LaNi2Sn2 (I4/mmm): calculated and measured properties

Lattice constant a: calculated: PBE 4.5 Å; PBEsol 4.428 Å; r²SCAN 4.466 Å | experiment: 4.461 Å (CeAl2Ga2 type)
Lattice constant c: calculated: PBE 10.48 Å; PBEsol 10.31 Å; r²SCAN 10.44 Å | experiment: 10.19 Å (CeAl2Ga2 type)